{"compound": "CoAuCu₂Sn₄", "space_group": "P3m1, #156", "method": "SevenNet-l3i5 (machine-learned potential)", "volume [Å3/atom]": 19.6}